monoclinic hafnium(IV) oxide, (La_Hf + Nb_Hf) complex, charge +1, spin 1/2, about C1 symmetry, nucleus: Nb with 7 O at 1.87 to 2.27 Å, part of the defect, 4.62 Å from the atom with the most spin / PBEsol on HSE06 geometries (remark: transition-metal guests' couplings missed their lab check) / isotropic hyperfine parameter a(⁹³Nb) -0.49 MHz / anisotropic hyperfine constant b of ⁹³Nb (A∥ = a + 2b) 0.17 MHz